Simulation summary

formula & space group & system & method & remark & result \\
\hline
bare Co(0001) surface & - & C atom (in C5H16NSi2; bonded to 3 H and Si; one of 5 alike) of reacted SiMe3(NHSiMe3) (split into C5H16NSi2 (on Co) and CH3 (on Co)), areal coverage of 0.68 per square nanometer & r2SCAN ΔSCF on r2SCAN+rVV10 geometries & its lab check passed, but had no case like this; other products may be lower & core-level C 1s binding energy (from the Fermi level, calibrated to one measured line) 283.65 eV \\
surface reaction CH$_{3}$C_ads → CH$_{2}$C_ads + H_ads on CoSi$_{2}$(110), Co/Si termination & - & - & rev-vdW-DF2 & not checked against measurements & reaction energy (each species adsorbed separately) 0.58 eV \\
orthorhombic Pd$_{3}$Be & Cmcm, orthorhombic & - & LAK & not checked against measurements & Fermi surface area summed over both spins 25.7 Å⁻²; mean Fermi velocity 7.51 ×10⁵ m/s; density of states at the Fermi level 0.283 states/(eV atom) \\
a-InGaZnO (In:Ga:Zn = 1:1:2) & - & Zn atom (neighbours O at 1.94, 1.96, 2.06 and 2.14 Å; nearest metal Zn at 2.86 Å), non-defective cell, melt-quench realization 7 & HSE06 ΔSCF on r2SCAN geometries & not checked against measurements; a learned potential made the glass & core-level Zn 2p binding-energy shift (relative to its element's mean in the defect-free film) 0.24 eV \\
alpha-BeO & - & B in an interstitial position, q = +3 & HSE06 hybrid DFT & - & distance from B to O (the 4th nearest O) 1.54 Å; stretching force constant between B and O (the 4th nearest O) 4.9 eV/Å² \\
bare Pt(111) surface & - & Si atom (in ClH2Si; bonded to 2 H and Cl, and to Pt of the surface) of the adsorbed product of the step SiH2Cl2 → SiH2Cl* + Cl*, areal coverage of 0.94 per square nanometer & r2SCAN+rVV10 & the program warned about the relaxation's electronic state; the product may have lower forms & bond length Si-H 1.48 Å; bond length Si-Cl 2.15 Å; bond length Si-Pt (to the surface) 2.26 Å; height above the adsorbate-free surface's top heavy atom 2.4 Å \\
gas-phase dissociative electron attachment e⁻ + PMe2(NEtMe) → PMe2 + NEtMe⁻ & - & - & CCSD(T)//ωB97X-D3(BJ) & not checked against measurements & thermochemical threshold energy at 0 K 2.36 eV \\
alpha-Al$_{2}$O$_{3}$ & - & W in an interstitial position, total spin moment of 0 μB in the 0 charge state and 1 μB in the -1 charge state & DD-r2SCAN & a lower electronic state was found; one charge is never the lowest (negative U); one vibration describes it poorly; from an extrapolated curve; such values missed their lab check & Huang Rhys factor (charge -1, from the geometry of charge 0) 52 \\
Hf diffusion in Rh (bulk) & - & - & DFT (PBEsol) & the same calculation in r2SCAN missed its lab check & migration barrier of the pair of substitutional Hf and a vacancy on Rh sites 1.96 eV \\
monoclinic HfO2 & P21/c & Nb on Hf's site next to Sn on Hf's site, charge 0, spin 1/2, about C1 symmetry, nucleus: Nb with 7 O at 1.98 to 2.27 Å, part of the defect and with the most spin & DD-PBE0 on HSE06 geometries & - & net spin on the atom (in its Voronoi cell) 0.753 electrons \\
boundary diffusion of Ti in fcc Ir along the Σ11 (113)[1$\bar{1}$0] symmetric tilt boundary & - & - & RPBE & the same calculation in r2SCAN missed its lab check & migration barrier of the pair of substitutional Ti and a vacancy on Ir sites (along [1-10]) 1.31 eV; migration barrier of the pair of substitutional Ti and a vacancy on Ir sites (along [33-2]) 2.31 eV \\
(110)-oriented InAs with a clean surface & - & etch step (*AsF)(*F)2InF → the surface without it + InF3(g) (InF3 leaving; once the site has reacted with 3 F2), surface unit cell of 1.57 nm² & RPBE//r2SCAN+rVV10 & not checked against measurements; it's only for a move to another site & reaction energy (to the adsorbed products, before desorption) -0.01 eV \\